First-principles data

At the DFT (LDA) level, a bilayer of GaSe-type Ga2SSe (Se-Ga-Ga-S from the bottom) on ZrS2 in AbC AccA stacking (sites lettered from the bottom, anions in capitals, strained to a common lattice) (remark: not checked against measurements) shows an interlayer separation measured between the facing planes of atoms of 2.919 angstrom, a potential step ΔV (upper minus lower vacuum) of -77.7 mV, a rigid-layer shear mode frequency of 18.4 cm-1 and a LB mode frequency (rigid-layer approximation) of 37.7 cm-1. At the r2SCAN ΔSCF level, titanium substituting for hafnium next to a vacancy on the hafnium sublattice in zircon-type HfSiO4 (charge -2, atom: Ti with 7 O at 1.83 to 2.16 Å, part of the defect) (remark: such values missed their lab check, which had only other elements) shows a Ti 2p core-level binding energy shift relative to substitutional Ti on the Hf site in charge state 0 of -0.85 eV, a Ti 2p initial-state CLS vs. Ti_Hf (q = 0) of -1.07 eV and a core-hole screening contribution to the Ti 2p binding-energy shift with respect to substitutional Ti_Hf with charge 0 of 0.22 eV. At the r2SCAN+rVV10 level, trigonal HfS2 (P-3m1) (1T polytype, pulled in tension in the [2-1-10] direction, other stresses relaxed) (remark: past the first instability in r2SCAN+rVV10) shows a lateral strain normal to both the tensile axis and [01-10] at 15% elongation of -3.9 %, a lateral strain normal to both the tensile axis and [01-10] at 17.5% elongation of -4.9 %, a lateral strain normal to both the tensile axis and [01-10] at 20% elongation of -6.1 %, a lateral strain normal to both the tensile axis and [01-10] at 22.5% elongation of -7.6 %, a lateral strain normal to both the tensile axis and [01-10] at 23.8% elongation of -9.4 % and a lateral strain normal to both the tensile axis and [01-10] at 25% elongation of -11.4 %. At the PBEsol at r2SCAN's lattice level, magnesium substituting for silicon in 4H-SiC (4H polytype, charge +1, C3v symmetry, local vibrational mode: the 3rd highest of 3, mostly of atoms other than the defect's Mg, in a phonon gap) (remark: its lab check passed, but had no case like this) shows a mode frequency (harmonic) of 633 cm-1. According to HSE06 ΔSCF, a Si atom (bonded to 1 H at 1.48 Å, 1 N at 1.77 Å and 2 C at 1.91 to 1.92 Å; 3.4 Å from the defect's centre; 0.7 Å into the 4H-SiC from the interface) at interstitial H (charge +1; at the interface) in a stack of nitrided SiO2 film on a 4H-SiC(11-20) substrate (remark: atoms' shifts narrowly missed their lab check; one small model of the interface; the frozen core made Si's shifts 12% too large in test molecules) has a Si 2p BE shift (reference: mean peak position inside defect-free 4H-SiC) of 0.99 eV. According to DFT-PBEsol, antipolar orthorhombic (Pbca) HfO2 with Si on 6.25% of the cation sites and Ce on 6.25% of the cation sites (stress-free, one quasi-random Hf28Si2Ce2O64 cell) (remark: not checked against measurements) has a minimum pseudocubic lattice parameter of 5.010 angstrom, an intermediate axis length of the pseudocubic unit cell of 5.071 angstrom and a pseudocubic long-axis length of 5.217 angstrom. At the HSE06-D3(BJ)//r2SCAN+rVV10 with a ωB97M-V cluster correction level, the reaction O-InEt2* + H2O → O-InEt(OH)* + C2H6 (co-reactant's ligand exchange; following O-H* + InEt3 → O-InEt2* + C2H6; the grafted In is bonded to one O and one OH of the surface) on hydroxylated α-cristobalite SiO2(101) (single silanols, 4.9 OH/nm²) (1.63 nm² surface cell) (remark: not checked against measurements; includes a rearrangement of the surface) shows a reactant Ead (negative for exothermic adsorption) of -0.75 eV. At the r2SCAN+rVV10 level, Ce:HfO2 in the antipolar Pbca phase, 12.5 cation% Ce (epitaxial constraint: polar phase (111), biaxial strain 0%, orientation of lowest energy for this phase, 1 SQS, Hf28Ce4O64) (remark: not checked against measurements) shows an energy referenced to the polar Pca21 film of -8.2 meV per formula unit. At the rev-vdW-DF2 level, the band of the wag of H bonded to B and Si (mixed with the motion of the slab's own bonds; twist of BH2 bonded to two Si; one mode per cell) at the reacting site after the step B2H6(g) → BH3* + BH3(g) (at the two atoms of one dimer (bare Si and bare Si)) on otherwise H-covered Si0.25Ge0.75(001)-2×1 (2.5 nm² cell) (remark: not checked against measurements; the product may have lower forms) shows an IR intensity per cell with the field normal to the surface of 0.0 km/mol. At the transition-state theory on HSE06-D3(BJ)//r2SCAN+rVV10 with a CCSD(T) cluster correction level, the etch step (*Si)3Si(OH) + HF(g) + HF(g) → (*Si)3SiF + HF(g) + H2O(g) (HF replacing OH, with a second HF as the proton's relay) on silicon (111) with a full monolayer of OH, one on each top-layer atom (1.15 nm² supercell) (remark: r2SCAN+rVV10 missed its lab check on barriers; a higher saddle may lie on the way) shows a log10 k (k in s⁻¹, reaction from the adsorbed state, 25 °C) of -8.7, a log10 k (k in s⁻¹, reaction from the adsorbed state, 250 °C) of 0.5 and a log10 k (k in s⁻¹, reaction from the adsorbed state, 600 °C) of 5.4. At the HISS level, magnesium substituting for gallium next to zinc substituting for gallium in wurtzite GaN (P63mc) (net magnetization 2 μB (q = 0), 1 μB (q = -1)) (remark: this method missed its lab check) shows an E(0/−1) - E_VBM of 0.39 eV and an E_CBM - E(0/−1) of 3.67 eV. According to r2SCAN+rVV10, layered hexagonal phase of AlN containing beryllium at 16.7% and titanium at 16.7% of the cation sites, constrained to stay flat (fully relaxed, single Al32Be8Ti8N48 SQS) (remark: not checked against measurements) has an a of 3.260 angstrom and a lattice constant c of 4.206 angstrom. According to r2SCAN on HSE06 geometries, a gallium-on-arsenic antisite defect next to hydrogen in an interstitial position in ZB GaAs (charge 0, spin 1/2, about Cs symmetry, nucleus: As with 4 Ga at 2.44 to 2.46 Å, 4.11 Å from the atom with the most spin, mean of 2 alike) (remark: the isotropic part lacks core polarization; in a test radical the isotropic part was over 25% off the all-electron value) has an isotropic hyperfine coupling to arsenic-75 of 30.9 MHz and a ⁷⁵As dipolar hyperfine coupling A_dip (A∥ = A_iso + 2A_dip) of 14.9 MHz. At the PBEsol (partly with r2SCAN force constants) + T-matrix and Boltzmann transport level, nitrogen in an interstitial position in monoclinic Ga2O3 (neutral, 1 unpaired electron, 1e20 defects/cm³, axes b < c < a) (remark: the same calculation in r2SCAN missed its lab check; leaves out scattering by the defect's spin or reorientation) shows a lattice thermal conductivity along the a axis at 300 K of 11.6 W/m·K, a lattice contribution to the thermal conductivity along [010] at 300 K of 18.5 W/m·K and a phonon thermal conductivity normal to the (001) plane at 300 K of 15.2 W/m·K. At the r2SCAN with HSE06 band edges + a polaron self-interaction correction level, potassium substituting for indium in cubic ordered In0.25Al0.75P (P-43m) (alloy with ordered site occupancies) (remark: a charge may not be stable) shows a zero-phonon transition energy for electron capture by the q = -1 defect of 0.88 eV, a lattice relaxation energy for electron capture by the -1 charge state of 0.21 eV, a mean phonon energy ħω for electron capture at q = -1 of 37 meV, a classical nonradiative multiphonon (NMP) barrier for electron capture in charge state -1 of 0.52 eV and a photoluminescence linewidth at 300 K for recombination of a conduction-band electron with the defect in charge state -1 of 0.27 eV. According to r2SCAN+rVV10, the reaction Si-C + CH3OH → Si-OCH3 + H-C of one molecule with one Si-C bond in SiOCN (amorphous, 11 at% H, model formula Si40O40N18C10H14) (at one 1.86 Å bond picked as typical, with the attacked Si bonded to 2 O, 1 N and 1 C, and the leaving C to 2 H and 2 Si at angles of 109°, 110° and 112° to the bond, with the molecule beside it, before it reacts) (remark: the glass is a bond-switching model) has a Si–C distance for the scissile bond (attacked to departing atom) of 1.86 angstrom, a d(Si–O) between the attacked atom and the O from the molecule of 4.07 angstrom, an interatomic distance between the reacting molecule's O and the migrating H of 0.97 angstrom and a distance between the leaving C and the transferred H of 5.93 angstrom.